Simulation summary

* amorphous mixed oxide of indium, gallium and zinc in the atomic proportions 2:1:2, Ga atom (bonded to 4 O; to 5 O without the defect; 2.46 Å from the defect) at an O vacancy holding two H (charge 0; as two H on metals; the missing O was bonded to 1 In, 1 Ga and 2 Zn; nearest metals Zn at 2.0 Å, Zn at 2.0 Å, Ga at 2.5 Å, In at 2.8 Å and Zn at 3.1 Å): HSE06 on r²SCAN geometries (remark: such values missed their lab check; a learned potential made the glass; includes a lasting rearrangement of the glass) ⁷¹Ga NMR quadrupolar coupling parameter C_Q 44.5 MHz
* cubic rhodium aluminide (#221), Rh-site Si: RPBE + defect scattering theory (remark: not checked against measurements) residual resistivity per atomic percent in the dilute limit 37.7 μΩ cm per at.%
* *CFC(O)O → *CC(O)O + *F over Rh(211): optB88-vdW//rev-vdW-DF2 (remark: not checked against measurements) reaction energy with each species adsorbed separately -1.07 eV
* single Cu adatom at a B-type step on Cu(111) with 50% Si in the edge row, at every other site: transition-state theory on PBEsol with r²SCAN+rVV10's prefactor (remark: the same calculation in r2SCAN+rVV10 missed its lab check on barriers; the added element's arrangement is assumed; only a scale, as the barrier is under 3 kT) terrace site-to-site jump frequency per path at 250 °C 2.1e+11 s⁻¹, terrace site-to-site jump frequency per path at 400 °C 3.6e+11 s⁻¹
* gas-phase reaction Si(CH3)3(OCH3) + C6H5OH → Si(CH3)3(OC6H5) + CH3OH, second reactant: a molecular model of a phenolic hydroxyl; surface modeled: an oxidised carbon mask, or a resist: ωB97X-D3(BJ) singlet TS entropy relative to isolated reactants (T = 298 K, p = 1 bar) -194.0 J/(mol K), ΔZPVE from the separated reactants to the singlet TS 2.7 kJ/mol
* gaseous CrO, name: chromium monoxide: PBE0-D3(BJ)//ωB97X-D3(BJ) adiabatic ionisation energy 8.23 eV
* Si3N4/GaN structure with polar interfaces, N atom (bonded to 1 H at 1.03 Å, 2 Si at 1.83 to 1.88 Å and 1 Ga at 1.99 Å; 3.0 Å from the defect's centre; 1.0 Å into the amorphous Si3N4 from the interface at the Ga face (0001) of GaN) at an N vacancy (charge -1; 3.7 Å into the amorphous Si3N4 from the interface at the Ga face (0001) of GaN) in a stack: PBEsol ΔSCF on HSE06 geometries (remark: atoms' shifts narrowly missed their lab check; one small model of the interface; includes a wider rearrangement of the stack; atoms move off their sites; includes this model's interface dipole) N 1s binding energy shift referenced to the average in the interior of defect-free GaN 0.84 eV, initial-state N 1s CLS vs. the mean line of the defect-free GaN interior 0.12 eV, N 1s CLS, final-state term (zero at the mean line inside defect-free GaN) 0.72 eV
* amorphous In-Ga-Zn oxide (In:Ga:Zn = 10:1:1), O atom (bonded to 3 In and 1 Ga; 2.83 Å from the defect) (the lower in coupling of 2 such) at an O vacancy holding one H (charge +1; as H on metal; the missing O was bonded to 4 In; nearest metals In at 2.0 Å, In at 2.3 Å, In at 2.6 Å, In at 2.7 Å and Ga at 3.4 Å): LAK on r²SCAN geometries (remark: such values missed their lab check; a learned potential made the glass) ¹⁷O quadrupole coupling constant (C_Q) -2.84 MHz
* pristine aluminum (111) substrate, F atom (bonded to Al of the surface) of reacted WF6 (split into F5W (on Al) and F (on Al)), coverage 0.91 per nm²: RPBE ΔSCF on r²SCAN+rVV10 geometries (remark: not checked against measurements; other products may be lower) chemical shift of the fluorine 1s binding energy relative to fluorine bonded to tungsten in WF6 vapour, corrected by adding the work function of the adsorbate-free surface -5.56 eV
* MgO (Fm-3m), B on O's site, charge +3, B relaxed off the site, like an interstitial beside a vacancy: r2SCAN meta-GGA on-site IFC of B (softest axis) 23.8 eV/Å², intermediate principal on-site spring constant k_mid of boron 25.2 eV/Å², on-site force constant of B along the stiffest direction 25.2 eV/Å²
* substitutional N at the O site in a-InGaZnO with In:Ga:Zn = 3:2:1, charge +1, as N bonded to an O, with O bonded to Zn at 2.00 Å, Ga at 2.01 Å, and N bonded to Ga at 2.01 Å, Zn at 2.03 Å, In at 2.20 Å: r2SCAN meta-GGA (remark: a learned potential made the glass) O-N bond length 1.555 angstrom, largest harmonic vibrational wavenumber with only the defect atoms free to move 723 cm-1, Bader charge of that O -0.89 e, Bader charge of that N -0.91 e
* reaction Ru(PhEt)(chd)* → Ru(cyclo[C(CHCH3)CHCHCHCHCH])(chd)* + H* on Ru(0001) precovered with 10.1 H per nm², 1.59 nm² cell, PhEt: ethylbenzene, chd: 1,3-cyclohexadiene: rev-vdW-DF2 (remark: the search may have missed a lower arrangement of the layer) C-H bond length in the transition state (breaking bond) 1.47 angstrom, TS imaginary mode frequency with a frozen slab (absolute value) 841 cm-1, net Bader charge of the adsorbate at the transition state -0.14 e, ZPE correction to the forward barrier -0.14 eV